DFT results

- 4H-carborundum [#186], vacancy-titanium pair (Vac_Si–Ti_Si), 4H polytype, charge -3, spin 1/2, on the hexagonal site of Si and the quasi-cubic site of Si, about C1 symmetry, nucleus: Ti with 4 C at 1.85 to 2.19 Å, part of the defect, 4.32 Å from the atom with the most spin: r2SCAN on HSE06 geometries site spin magnetisation (Voronoi-cell integration) 0.005 electrons
- elemental silicon, oxygen-gold pair (O_i–Au_Si), charge 0, spin 1/2, about Cs symmetry, nucleus: Si with 4 Si at 2.33 to 2.36 Å, 4.72 Å from the atom with the most spin, mean of 2 alike: PBEsol on HSE06 geometries site spin magnetisation (Voronoi-cell integration) 0.017 electrons